Calculated properties

compound & symmetry & case & theory & remark & result \\
\hline
InGaZnO$_{4}$ & P2/m & Ir-on-Ga substitution, Ga and Zn ordered in rows, charge +2, atom: O with 1 Ir at 1.84 Å, 2 Zn at 2.08 to 2.09 Å and 1 Ga at 2.39 Å, 1.8 Å from the defect & r2SCAN meta-GGA & - & Bader charge of O (ground state) -0.97 e; change in the Bader charge of O (from the perfect crystal) 0.33 e \\
α-cristobalite SiO$_{2}$(101) slab with 4.9 single Si–OH groups per square nanometer of surface & - & reaction O-H* + SiH3(NSi2H6) → O-SiH2(NSi2H6)* + H2 (first ligand exchange), cell area 1.63 nm² & transition-state theory on r2SCAN+rVV10 & this method missed its lab check on barriers & log10 of the rate constant of crossing the barrier in s⁻¹ (from the adsorbed state, 300 °C) -0.9; log10 of the rate constant of crossing the barrier in s⁻¹ (from the adsorbed state, 400 °C) 0.8 \\